DFT results

formula	case	method	remark	mean Bader charge of the cations in cation layer 1 from the face the polarization points toward [e]	mean Bader charge of the cations in cation layer 2 from the face the polarization points toward [e]	mean Bader charge of the cations in cation layer 3 from the face the polarization points toward [e]	mean Bader charge of the cations in cation layer 4 from the face the polarization points toward [e]	mean Bader charge of the cations in cation layer 5 from the face the polarization points toward [e]
freestanding (111)-oriented HfO₂ thin film 5 cation layers thick, cut from the ferroelectric orthorhombic Pca2_1 phase	polar c axis, 1 × (3 O → 2 N) per 45 Å² cell on each surface	r²SCAN+rVV10	not checked against measurements	2.57	2.60	2.66	2.64	2.55